r2SCAN run on Mo (space group Im-3m), cleavage through a sheet of Cr on Mo sites in the (100) plane, 2.52 Cr per nm² or 1 per 4 primitive cells of the plane, neutral cell, cut between atomic planes 1.58 Å apart, with Cr on the relaxed surface after cleaving (remark: r2SCAN probably overstates the clean faces' magnetism) finished: work function Φ (of the face with Cr) = 3.7 eV